(CH3)2NH adsorbed on the clean Ir(111) surface, undissociated, 0.98 molecules/nm² by rev-vdW-DF2 -> shortest bond from adsorbate N to surface Ir 2.20 Å